Simulation summary

cobaltous arsenate (P21/c, monoclinic)
functional: r2SCAN+U
net magnetization: 0.0 μB per atom

TiVPt6 (P4/mmm)
functional: r²SCAN
net magnetization: 0.2 μB per atom

EuGdSe2 (R-3m, rhombohedral)
functional: r2SCAN+rVV10
net magnetization: 0.0 μB per atom

Ag4Cl2F3 (C2/c, monoclinic)
functional: r²SCAN
net magnetization: 0.0 μB per atom

Rb2KThF8 (I-4m2, tetragonal)
functional: r²SCAN
net magnetization: 0.1 μB per atom

FeIr5 (Cmmm, orthorhombic)
functional: r²SCAN
net magnetization: 0.0 μB per atom

TiMn2Al5 (I4/mmm, tetragonal)
functional: r²SCAN
net magnetization: 0.7 μB per atom

La4CoAu3 (P4/mmm, tetragonal)
functional: r²SCAN
net magnetization: 0.0 μB per atom

CuGaRhO4 (P4122, tetragonal)
functional: r²SCAN
net magnetization: 0.1 μB per atom

RbCdCrF6 (Imma)
functional: r2SCAN+U
net magnetization: 0.0 μB per atom

CaRhF6 (C2/m, monoclinic)
functional: r²SCAN
net magnetization: 0.0 μB per atom

Ba3ScSn2O9 (P-3m1, trigonal)
functional: r²SCAN
net magnetization: 0.1 μB per atom

YbCd(OH)2Cl2 (P3m1, trigonal)
functional: r2SCAN+rVV10
net magnetization: 0.0 μB per atom

LaZrAu2Ga2 (P-6m2, hexagonal)
functional: r²SCAN
net magnetization: 0.1 μB per atom

V2S3 (P21/c)
functional: r²SCAN
net magnetization: 0.0 μB per atom

Bi2FeGaO6 (Cm, monoclinic)
functional: r2SCAN+U
net magnetization: 0.0 μB per atom

Eu(TeO3)Cl (Pnma, orthorhombic)
functional: r²SCAN
net magnetization: 1.0 μB per atom

CoThBr (P-3m1)
functional: r2SCAN+rVV10
net magnetization: 0.0 μB per atom

Sc5Bi (Cmmm, orthorhombic)
functional: r²SCAN
net magnetization: 0.6 μB per atom

SrAgCu2F8 (I-4, tetragonal)
functional: r²SCAN
net magnetization: 0.1 μB per atom

BaCa2Ga2 (C2/m, monoclinic)
functional: r²SCAN
net magnetization: 0.1 μB per atom

Ni14CuGa (Amm2)
functional: r²SCAN
net magnetization: 0.6 μB per atom

MnCo6In5 (Cmmm, orthorhombic)
functional: r²SCAN
net magnetization: 0.0 μB per atom

Sr2Fe2Ge2N (C2/m, monoclinic)
functional: r²SCAN
net magnetization: 0.0 μB per atom

SrCaCoF6 (P-31c, trigonal)
functional: r2SCAN+U
net magnetization: 0.3 μB per atom

LiTlNpF6 (P-31c, trigonal)
functional: r2SCAN+U
net magnetization: 0.3 μB per atom

Ba12Pd5In (Immm, orthorhombic)
functional: r²SCAN
net magnetization: 0.1 μB per atom

Ba4Sr5Ca2 (C2/m, monoclinic)
functional: r²SCAN
net magnetization: 0.0 μB per atom

CoCrN2 (R3m, rhombohedral)
functional: r²SCAN
net magnetization: 0.0 μB per atom

TlAg2CaCl8 (P2/m, monoclinic)
functional: r2SCAN+rVV10
net magnetization: 0.0 μB per atom

FeCo2 (Cmcm, orthorhombic)
functional: r²SCAN
net magnetization: 2.2 μB per atom

Ti4CoSb2 (I4/mcm, tetragonal)
functional: r²SCAN
net magnetization: 0.0 μB per atom